Calculated properties

| Crystal | Space group | Case | Functional | Remark | Result |
|---|---|---|---|---|---|
| thallium copper zinc sulfide TlCuZn14S16 | No. 121 | - | DFT-r2SCAN | - | electronic permittivity by r2SCAN 6.19 |
| intermetallic FeCoSn2 | No. 10 | - | DFT-r2SCAN | - | density 8.26 g/cm³; energy above competing phases 178 meV/atom; cohesive energy 3.91 eV/atom; states at Fermi level 0.38 per eV per atom |
| K2PdSi5S12 | No. 85 | P on the S site (PS) | the study of a defect (r2SCAN, along one configuration coordinate) | - | defect's Huang-Rhys factor 7.3 |
| lead nickel oxide PbNi2O3 | No. 129 | - | r2SCAN+U | - | calculated least direct gap 1.61 eV |
| MgAs2O6 | No. 162 | (10-12) facet | DFT-r2SCAN | - | surface energy 0.92 J/m2 |
| Sr3Mg5Se8 | R-3m | - | r2SCAN+rVV10 | - | shear modulus 35 GPa; Young's modulus 88 GPa |
| G-phase Fe6Ni16Si7 | - | (111) facet | DFT-r2SCAN | - | surface energy 1.99 J/m2 |
| palladium gallium silicide Pd2GaSi | No. 4 | (101) facet | DFT-r2SCAN | - | work function 4.81 eV |
| orthorhombic yttrium tungstate | - | - | r2SCAN+U | - | shear modulus 17 GPa; Young's modulus 44 GPa |
| GaMoO3 | C2/c | - | r2SCAN+U, with HSE06's ε∞ | - | static dielectric constant 8.3 |
| Li2In5As3Te4 | No. 119 | - | r2SCAN+rVV10 | - | density 5.15 g/cm³; energy above competing phases 8 meV/atom; cohesive energy 3.12 eV/atom |
| Lu5MgAl5SiO18 | No. 8 | - | DFT-r2SCAN | - | volume 10.9 Å³/atom |
| YGeTe3 | No. 148 | - | DFT-r2SCAN | - | volume 35.3 Å³/atom |
| intermetallic SmNi4Sn2 | No. 140 | - | DFT-r2SCAN | - | formation energy -0.40 eV/atom |
| lanthanum tantalum oxide LaTa2O6 | No. 155 | (02-21) facet | DFT-r2SCAN | - | work function 3.44 eV |
| LaAcCoAlO6 | P4/nmm | (111) surface, no spin | DFT-r2SCAN | - | surface energy 1.74 J/m2 |
| Sc2ZrTaReOs3 | Pmm2 | - | DFT-r2SCAN | - | formation energy -0.46 eV/atom |
| Ag2Hg2In | P-3m1 | - | DFT-r2SCAN | - | magnetic moment 0.00 μB/atom |
| niobium zinc carbide Nb4ZnC2 | No. 194 | - | DFT-r2SCAN | - | volume 14.4 Å³/atom |
| intermetallic YHf2Re6 | No. 141 | - | DFT-r2SCAN | - | shear modulus 50 GPa; Young's modulus 140 GPa |
| intermetallic Ca2Ni3 | No. 166 | (0001) facet | DFT-r2SCAN | - | work function 3.00 eV |
| HgAl2S4 | I-42m | (110) surface, slab: large | the study of adsorption in HSE06+D4 (starting from r2SCAN+rVV10's structures) | - | adsorption energy of CO by HSE06+D4 -0.21 eV |
| LiGdMg2Mo6O16 | No. 156 | - | r2SCAN+U | the magnetic order is undecided | largest atomic moment 6.84 μB; magnetisation 0.27 T; lead of parallel spins over the best other order 0.0 meV per magnetic atom |
| V2SiTe4 | No. 2 | - | DFT-HSE06 | - | calculated band gap 1.29 eV |
| zirconium iridium aluminum carbide Zr36IrAl17C18 | No. 187 | - | DFT-r2SCAN | the magnetic order is undecided | magnetic moment 0.01 μB/atom |
| silver cadmium gallium telluride AgCdGaTe3 | No. 8 | - | DFT-HSE06 | - | calculated band gap 0.75 eV |
| cesium aluminum telluride CsAlTe2 | No. 15 | - | r2SCAN+rVV10 | - | bulk modulus 14 GPa |
| ordered MgIn0.25Ga1.75Te4 | No. 1 | - | DFT-r2SCAN | - | volume 33.0 Å³/atom |
| L12 Hf3Al | - | (221) facet | DFT-r2SCAN | - | work function 3.87 eV |
| neodymium iron silicide NdFe2Si2 | No. 139 | (105) facet | DFT-r2SCAN | - | work function 3.34 eV |
| calcium lanthanum germanide Ca2La3Ge3 | No. 193 | (11-20) facet | DFT-PBEsol | - | work function 2.51 eV |
| chromium sulfide Cr5S9 | No. 166 | - | DFT-r2SCAN | - | bulk modulus 54 GPa |